Task: estimate the revPBE+D3(BJ) result for Al$_5$PSbAs$_3$ [Cm, no. 8] (remark: doubtful: it includes the strain energy of another functional's geometry).
Answer: energy of mixing from Al5PAs4 and Al5PSb4 in the Imm2 structure 12.32 meV/atom